{"formula": "Ge(100)-(2×1), with one F on each dimer atom", "case": "etch step (*Ge)2GeF2 + Br2(g) → (*Ge)GeBrF2 + *GeBr (Br2 breaking the Ge-Ge back bond; once the site has reacted with 1 F2), 1.28 nm² cell", "xc": "r2SCAN+rVV10", "dipole moment change Δμz per cell (z pointing out of the surface, after minus before the step, any volatile product removed) [e Å]": 0.02}
{"formula": "α-cristobalite SiO2(101) with 4.9 single silanols per nm²", "case": "etch step (*O)ZrF3 + H2O(g) → *OH + ZrF3(OH)(g) (H2O breaking the last Zr-O back bond; once the site has reacted with 2 HF; Zr in place of the reacting Si atom; the site also has a dative bond to *OH), 1.63 nm² cell", "xc": "r2SCAN+rVV10", "dipole moment change Δμz per cell (z pointing out of the surface, after minus before the step, any volatile product removed) [e Å]": 0.75}
{"formula": "H-terminated Si(110) (one H per surface Si atom)", "case": "etch step (*Si)SiH3 + *Si-H → *Si-*Si + SiH4(g) (SiH4 leaving, with a neighbour's H; once the site has reacted with 2 H2), periodic slab with a lateral area of 1.25 nm²", "xc": "r2SCAN+rVV10", "remark": "the saddle covers only part of the step", "outward dipole moment of the cell at the TS relative to the unreacted surface [e Å]": 0.42, "Hirshfeld charge on the reacting H atom at the transition state [e]": -0.06}